MgCdZn2O4 (Amm2), (010) surface, 12.0 Å film | GGA-PBE | mean distance to the nearest neighbour: 1.960 Å | distance between the film's outermost nuclei: 10.86 Å | shortest distance between two atoms: 1.896 Å
hafnium titanate (P2/c, No. 13), (001) facet, t$_{film}$ = 5.1 Å | GGA-PBEsol | mean distance to the nearest neighbour: 1.914 Å | distance between the film's outermost nuclei: 3.526 Å | shortest distance between two atoms: 1.808 Å
TaSnTe$_{4}$ (P2/m, No. 10), sheet, 2-layer stack | PBE+D3(BJ) | mean distance to the nearest neighbour: 2.812 Å | height between the outermost atoms: 9.901 Å | mean spacing of the layers: 6.381 Å
L12 MnNi$_{3}$ (Pm$\bar{3}$m, No. 221), (111) facet, t$_{film}$ = 6.1 Å | GGA-PBEsol | mean distance to the nearest neighbour: 2.451 Å | distance between the film's outermost nuclei: 4.155 Å | shortest distance between two atoms: 2.445 Å
zinc-blende aluminium arsenide (F$\bar{4}$3m, No. 216), (110) facet, t$_{film}$ = 6.0 Å | GGA-PBEsol | mean distance to the nearest neighbour: 2.449 Å | distance between the film's outermost nuclei: 4.474 Å | shortest distance between two atoms: 2.434 Å
CoWP (Pnma, No. 62), (100) facet, t$_{film}$ = 11.6 Å | GGA-PBE | mean distance to the nearest neighbour: 2.272 Å | distance between the film's outermost nuclei: 11.36 Å | shortest distance between two atoms: 2.170 Å
bismuth oxysulphide (I4/mmm, No. 139), (100) facet, t$_{film}$ = 3.8 Å | GGA-PBEsol | mean distance to the nearest neighbour: 2.246 Å | distance between the film's outermost nuclei: 2.175 Å | shortest distance between two atoms: 2.100 Å
Ti2C (Fd-3m), (001) surface, 6.4 Å film | GGA-PBEsol | mean distance to the nearest neighbour: 2.066 Å | distance between the film's outermost nuclei: 4.385 Å | shortest distance between two atoms: 2.047 Å
HfSSe (R3m), sheet, 3 layers | PBE+D3(BJ) | mean distance to the nearest neighbour: 2.598 Å | height between the outermost atoms: 15.68 Å | mean spacing of the layers: 6.215 Å
In$_{5}$GaSe$_{6}$ (Cm, No. 8), sheet, number of layers: 1 | PBE+D3(BJ) | mean distance to the nearest neighbour: 2.599 Å | height between the outermost atoms: 5.294 Å | lattice constant a: 6.900 Å
Mn$_{3}$Ir (P6$_{3}$/mmc, No. 194), (0001) facet, t$_{film}$ = 6.0 Å | GGA-PBEsol (remark: doubtful) | mean distance to the nearest neighbour: 2.407 Å | distance between the film's outermost nuclei: 3.925 Å | shortest distance between two atoms: 2.376 Å
indium(II) selenide (Pnnm, No. 58), (010) facet, t$_{film}$ = 16.7 Å | GGA-PBE | mean distance to the nearest neighbour: 2.710 Å | distance between the film's outermost nuclei: 13.77 Å | shortest distance between two atoms: 2.692 Å
NiCuIn (P3m1, No. 156), (11$\bar{2}$0) facet, t$_{film}$ = 8.4 Å | GGA-PBE | mean distance to the nearest neighbour: 2.589 Å | distance between the film's outermost nuclei: 6.702 Å | shortest distance between two atoms: 2.552 Å
Y2In (P63/mmc), (10-10) surface, 4.6 Å film | GGA-PBEsol | mean distance to the nearest neighbour: 3.093 Å | distance between the film's outermost nuclei: 3.398 Å | shortest distance between two atoms: 2.977 Å
HfTiN$_{2}$ (P4/mmm, No. 123), (110) facet, t$_{film}$ = 6.5 Å | DFT-LDA | mean distance to the nearest neighbour: 2.107 Å | distance between the film's outermost nuclei: 4.490 Å | shortest distance between two atoms: 1.984 Å
beta-MoNi$_{4}$, (001) facet, t$_{film}$ = 3.5 Å | GGA-PBEsol | mean distance to the nearest neighbour: 2.373 Å | distance between the film's outermost nuclei: 1.640 Å | shortest distance between two atoms: 2.373 Å